Computed values

According to r2SCAN, LiGdS₂ (R3̄m) has a zz component of the Li electric-field-gradient tensor in its principal axis system of 0.026 ×10²¹ V/m², a ηQ(Li) of 0.00, an absolute value of the nuclear quadrupole coupling constant of lithium of 0.025 MHz, a highest NQR transition frequency for Li of 0.013 MHz, a zz component of the Gd electric-field-gradient tensor in its principal axis system of 2.73 ×10²¹ V/m² and a ηQ(Gd) of 0.02.
According to r2SCAN, AgZnAl₂ (R3m) has a zz component of the Ag electric-field-gradient tensor in its principal axis system of 1.10 ×10²¹ V/m², a ηQ(Ag) of 0.00, a zz component of the Zn electric-field-gradient tensor in its principal axis system of -3.03 ×10²¹ V/m², a ηQ(Zn) of 0.00, an absolute value of the nuclear quadrupole coupling constant of zinc of 8.95 MHz and a highest NQR transition frequency for Zn of 2.68 MHz.
According to r2SCAN, Y₂Mg₃Cu (R3̄m) has a zz component of the Cu electric-field-gradient tensor in its principal axis system of 2.22 ×10²¹ V/m², a ηQ(Cu) of 0.00, an absolute value of the nuclear quadrupole coupling constant of copper of 11.8 MHz and a highest NQR transition frequency for Cu of 5.92 MHz.
At the r2SCAN level, NaCuSe₂ (Pnnm) shows a zz component of the Na electric-field-gradient tensor in its principal axis system of 0.55 ×10²¹ V/m², a ηQ(Na) of 0.81, an absolute value of the nuclear quadrupole coupling constant of sodium of 1.38 MHz, a highest NQR transition frequency for Na of 0.760 MHz, a zz component of the Cu electric-field-gradient tensor in its principal axis system of -3.62 ×10²¹ V/m² and a ηQ(Cu) of 0.26.
At the r2SCAN level, UCrC₂ (Pnma) shows a zz component of the Cr electric-field-gradient tensor in its principal axis system of 2.48 ×10²¹ V/m², a ηQ(Cr) of 0.90, an absolute value of the nuclear quadrupole coupling constant of chromium of 8.99 MHz and a highest NQR transition frequency for Cr of 5.07 MHz.
According to r2SCAN+U, Sr₂CoNpO₆ (P2₁/c) has a zz component of the Sr electric-field-gradient tensor in its principal axis system of -4.15 ×10²¹ V/m², a ηQ(Sr) of 0.58, an absolute value of the nuclear quadrupole coupling constant of strontium of 30.6 MHz, a highest NQR transition frequency for Sr of 4.97 MHz, a zz component of the Co electric-field-gradient tensor in its principal axis system of 9.86 ×10²¹ V/m² and a ηQ(Co) of 0.15.
At the r2SCAN+U level, CsKWF₆ (P3̄1c) shows a zz component of the Cs electric-field-gradient tensor in its principal axis system of -0.44 ×10²¹ V/m², a ηQ(Cs) of 0.00, an absolute value of the nuclear quadrupole coupling constant of cesium of 0.037 MHz, a highest NQR transition frequency for Cs of 0.008 MHz, a zz component of the K electric-field-gradient tensor in its principal axis system of 1.83 ×10²¹ V/m² and a ηQ(K) of 0.00.
At the r2SCAN level, Mg4VN4 (P-1) shows a zz component of the V electric-field-gradient tensor in its principal axis system of -4.19 ×10²¹ V/m², a ηQ(V) of 0.39, an absolute value of the nuclear quadrupole coupling constant of vanadium of 5.27 MHz and a highest NQR transition frequency for V of 1.11 MHz.
According to r2SCAN, CsMoO2(NO3)3 (C2) has a zz component of the Mo electric-field-gradient tensor in its principal axis system of 6.18 ×10²¹ V/m², a ηQ(Mo) of 0.78, an absolute value of the nuclear quadrupole coupling constant of molybdenum of 3.29 MHz and a highest NQR transition frequency for Mo of 0.902 MHz.
According to r2SCAN, Ni₈Ga₂Sb (C2/m) has a zz component of the Ga electric-field-gradient tensor in its principal axis system of -3.05 ×10²¹ V/m², a ηQ(Ga) of 0.94, an absolute value of the nuclear quadrupole coupling constant of gallium of 12.6 MHz, a highest NQR transition frequency for Ga of 7.18 MHz, a zz component of the Sb electric-field-gradient tensor in its principal axis system of -6.36 ×10²¹ V/m² and a ηQ(Sb) of 0.13.
According to r2SCAN+rVV10, GdSbBr6 (C2) has a zz component of the Gd electric-field-gradient tensor in its principal axis system of 2.37 ×10²¹ V/m², a ηQ(Gd) of 0.20, an absolute value of the nuclear quadrupole coupling constant of gadolinium of 72.9 MHz, a highest NQR transition frequency for Gd of 36.7 MHz, a zz component of the Sb electric-field-gradient tensor in its principal axis system of -0.44 ×10²¹ V/m² and a ηQ(Sb) of 0.46.
According to r2SCAN, Sr2CuAu (P21/m) has a zz component of the Cu electric-field-gradient tensor in its principal axis system of 3.34 ×10²¹ V/m², a ηQ(Cu) of 0.90, an absolute value of the nuclear quadrupole coupling constant of copper of 17.8 MHz and a highest NQR transition frequency for Cu of 10.0 MHz.
At the r2SCAN+rVV10 level, Cs₂TlInI₆ (R3̄) shows a zz component of the Cs electric-field-gradient tensor in its principal axis system of 2.01 ×10²¹ V/m², a ηQ(Cs) of 0.00, an absolute value of the nuclear quadrupole coupling constant of cesium of 0.167 MHz, a highest NQR transition frequency for Cs of 0.036 MHz, a zz component of the Tl electric-field-gradient tensor in its principal axis system of 4.50 ×10²¹ V/m² and a ηQ(Tl) of 0.00.
According to r2SCAN, Ti₂FeB₂ (Cmmm) has a zz component of the B electric-field-gradient tensor in its principal axis system of 0.08 ×10²¹ V/m², a ηQ(B) of 0.57, an absolute value of the nuclear quadrupole coupling constant of boron of 0.083 MHz and a highest NQR transition frequency for B of 0.044 MHz.
At the r2SCAN level, SrRh₂SiAs (I4mm) shows a zz component of the Sr electric-field-gradient tensor in its principal axis system of -3.10 ×10²¹ V/m², a ηQ(Sr) of 0.00, an absolute value of the nuclear quadrupole coupling constant of strontium of 22.9 MHz, a highest NQR transition frequency for Sr of 3.81 MHz, a zz component of the Rh electric-field-gradient tensor in its principal axis system of -1.71 ×10²¹ V/m² and a ηQ(Rh) of 0.88.
At the r2SCAN level, Ti₉ZnAl₂ (P4/mmm) shows a zz component of the Zn electric-field-gradient tensor in its principal axis system of 0.09 ×10²¹ V/m², a ηQ(Zn) of 0.00, an absolute value of the nuclear quadrupole coupling constant of zinc of 0.274 MHz, a highest NQR transition frequency for Zn of 0.082 MHz, a zz component of the Al electric-field-gradient tensor in its principal axis system of -0.22 ×10²¹ V/m² and a ηQ(Al) of 0.00.